Calculated properties

## h-BN-like ZnS with 50% Cd substitution on the cation sublattice, layers constrained to be planar, relaxed lattice parameters and positions (zero stress), one Zn24Cd24S48 SQS, no configurational averaging
r²SCAN+rVV10 results
remark: not checked against measurements
total energy relative to the wurtzite structure: 254.9 meV per formula unit

## rock salt AlN with Ga on 8.33% of the cation sites and La on 8.33% of the cation sites, stress-free, one quasi-random Al40Ga4La4N48 cell
PBEsol results
remark: the same calculation in r2SCAN+rVV10 missed its lab check
total energy relative to the wurtzite structure: 395.2 meV per formula unit

## (Mg, Zr)-codoped AlN in the rocksalt structure (25% and 25% of cation sites, respectively), relaxed lattice parameters and positions (zero stress), one Al24Mg12Zr12N48 SQS, no configurational averaging
r²SCAN+rVV10 results
remark: this method missed its lab check
total energy relative to the wurtzite structure: -84.6 meV per formula unit

## Al0.67Sc0.33N in the flat-layer P6_3/mmc-type hexagonal structure (planarity imposed), with Zn on 2.08% and Hf on 2.08% of cation sites, relaxed lattice parameters and positions (zero stress), one Al30Sc16HfZnN48 SQS, no configurational averaging
r²SCAN+rVV10 results
remark: not checked against measurements
total energy relative to the wurtzite structure: 67.6 meV per formula unit

## AlN in the flat-layer P6_3/mmc-type hexagonal structure (planarity imposed), with Be on 16.7% and Si on 16.7% of cation sites, relaxed lattice parameters and positions (zero stress), one Al32Be8Si8N48 SQS, no configurational averaging
r²SCAN+rVV10 results
remark: not checked against measurements
total energy relative to the wurtzite structure: 307.6 meV per formula unit

## h-BN-like ZnO with 33.3% Mn substitution on the cation sublattice, layers constrained to be planar, relaxed lattice parameters and positions (zero stress), one Zn32Mn16O48 SQS, no configurational averaging
r²SCAN+rVV10 results
remark: not checked against measurements; an electronic state is unsure; a structure has almost no gap, so the k-mesh may be too coarse; sensitive to the k-mesh or electronic state
total energy relative to the wurtzite structure: 70.5 meV per formula unit